DFT results

Task: estimate the PBEsol+D3(BJ) result for Ga6P2AsSb3 (#156).
Answer: cell volume per atom 24.4 A^3/atom

Task: estimate the DFT-PBEsol result for MoWNb (#156) (under 16 GPa pressure).
Answer: cell volume per atom 15.2 A^3/atom

Q: What does DFT-PBEsol give for AlZr3N (#63)?
A: The cell volume per atom is 17.1 A^3/atom.

Task: estimate the DFT-PBEsol result for GaRh6Mo (#123) (ε_[100] = -1.2%, uniaxial).
Answer: cell volume per atom 13.6 A^3/atom